CoIr5Ta2 (Amm2, No. 38), biaxially strained by +0.5% in the (001) plane | r2SCAN | lattice constant a: 4.439 Å | b-axis length: 5.538 Å | cell length c: 9.472 Å | D_calc: 19.71 g cm⁻³ | ⟨dNN⟩: 2.690 Å | d_min(Co–first shell): 2.685 Å
rutile NiO2 | rVV10+SOC (remark: doubtful: it includes the strain energy of another functional's geometry) | ΔE (vs. P-3m1 phase): 79.72 meV/atom
ordered ZrS1.25Se0.5Te0.25 (P3m1, No. 156), under 8 GPa | HSEsol (remark: doubtful: the average over energy may be far from the value at the Fermi level itself, and can even change the other way) | mean density of states in a window of roughly ±0.4 eV centred on EF: 0.240 states/eV per atom
scheelite GeO4Zr, +6.75% shear deformation between [100] and [001] | vdW-DF (remark: doubtful) | hole effective mass (harmonic mean over directions): 1.364 m_e
Fe4MgTi3 (R-3m, No. 166) | PBEsol | compression modulus: 174 GPa
Sc6Zn5In (Cmmm), on the lattice of Sc6Zn5Al | PBEsol | computed band gap: 0.00 eV
CoO6WY2 (R-3, No. 148) | PET-OMat-S (machine-learned potential) (remark: without LO-TO splitting) | maximum zone-center phonon frequency (no LO-TO splitting): 703 cm-1
Au5Pt (P-62m) | PBEsol | compression modulus: 190 GPa
ordered Ta0.5Nb0.5N (P-3m1, No. 164) | PBEsol+DMFT | long-time d-shell moment in the paramagnet (maximum over sites): 0.059 Bohr magnetons | instantaneous d-shell moment (maximum over sites): 1.600 Bohr magnetons | quasiparticle mass enhancement: 1.060
CaLa2O4 (Fd-3m, No. 227) | HSE06 | computed band gap: 5.32 eV
Na2O4SbY (P2/m, No. 10) | PBEsol | ΔHf: -2.12 eV per atom
AsBGaP (Pmm2, No. 25) | r2SCAN | hole effective mass (harmonic mean over directions): 0.216 m_e
In3LaSe6Y2 (C2/c, No. 15) | PET-OMat-S (machine-learned potential) | compression modulus: 35 GPa
Ge4NiPd2 (R-3m, No. 166) | r2SCAN | ΔHf: -0.20 eV per atom
ordered Hg0.25Zn0.75S0.25Se0.75 (Cm, No. 8), biaxially strained by +2.4% in the (001) plane | Stillinger-Weber (force field) | E_strained − E_unstrained: 8.475 meV/atom | mean in-plane stress (negative in compression): 2.416 GPa
Cu3Mo13 (Amm2), +0.75% shear strain between [100] and [001] | HSE06 | computed band gap: 0.00 eV
Hf4VCN4 (I4mm) | MS0 (remark: doubtful: the cell isn't fully relaxed) | cell volume per atom: 11.3 Å³ per atom
LuCuO3 (Pbcm) | r2SCANh | computed band gap: 1.86 eV
As2CsMg3PZn (Pmm2, No. 25), biaxially strained by -1.5% in the (010) plane | r2SCAN | CBM effective mass: 0.33 m_e
Nb4PdPt5 (P4/mmm, No. 123) | PBEsol | cell volume per atom: 15.6 Å³ per atom
GeMn8 (I4/mmm, No. 139), biaxially strained by -1.6% in the (001) plane | HSE06 | mean density of states in a window of roughly ±0.2 eV centred on EF: 0.530 states/eV per atom | E_strained − E_unstrained: 6.890 meV/atom | mean in-plane stress (negative in compression): -6.449 GPa
Br2H4O2Pb (C2/m, No. 12) | MACE-MPA-0 (machine-learned potential) (remark: doubtful: it relaxed to a cell whose proportions differ from the given one's by over 8%; without LO-TO splitting) | maximum zone-center phonon frequency (no LO-TO splitting): 3493 cm-1
Hg3SnPb2As3Sb3 (Cm) | r2SCAN | θD^el: 146.7 K
C3Ge3Si5Sn (P3m1, No. 156) | PET-MAD-S 1.6 (machine-learned potential) | ΔHf: 0.28 eV per atom